First-principles data

Compound & Case & Theory & Average zinc–oxygen bond length [Å] & Average zinc–nitrogen bond length [Å] & Shortest non-bonded C...H distance between molecules [Å] & Smallest intermolecular H–H separation [Å] & Shortest non-bonded O...H distance between molecules [Å] & Shortest non-bonded Zn...C distance between molecules [Å] \\
\hline
solid Zn(C7H10N2)(acac)2 (C7H10N2 has SMILES CN(C)c1ccncc1) & molecular crystal, space group Fdd2, 2 formula units per primitive cell & rev-vdW-DF2 & 2.051 & 2.047 & 2.52 & 2.08 & 2.44 & 4.17 \\